At the GGA-PBE level, AlInGa2P4 [I-42m] shows a mixing energy relative to InGaP2 and AlGaP2 in the P-4m2 structure of -1.075 meV atom⁻¹.